Calculated properties

PBEsol+U run on TiWO5 (space group #38), ε_biax = +2.4% in the (010) plane (remark: doubtful) finished: DOS within ~0.2 eV of EF = 0.092 states/eV per atom